| crystal | system | method | remark | segregation energy from substitutional solution in bulk iridium (negative when the solute is bound) [eV] |
|---|---|---|---|---|
| F at the Σ5 (210)[001] symmetric tilt grain boundary in fcc Ir | substituting on the most compressed Ir site, one solute atom per 0.83 nm² | DFT (r2SCAN) | this method missed its lab check | -0.51 |